Computed values

DFT-PBEsol predicts that Sc3AlN4 (Cmmm) (-1% uniaxial strain along [001]) has a volume of 10.4 Å^3/atom. DFT (LDA) predicts that trigonal Zn<sub>3</sub>SSe<sub>2</sub> (P3m1, No. 156) (+1% uniaxial deformation along [1-100]) has a volume of 20.8 Å^3/atom. CHGNet 0.3.0 (machine-learned potential) predicts that orthorhombic WTiO<sub>4</sub> (Cmmm, No. 65) (+2.4% uniaxial deformation along [010]) (remark: doubtful: it relaxed to a cell whose proportions differ from the given one's by over 8%) has a volume of 11.8 Å^3/atom. r2SCAN+D3(BJ) predicts that orthorhombic TaMoSn<sub>2</sub>S<sub>8</sub> (Pmm2, No. 25) (biaxial ε<sub>∥</sub> = -0.5%, (010) plane) has a volume of 21.0 Å^3/atom.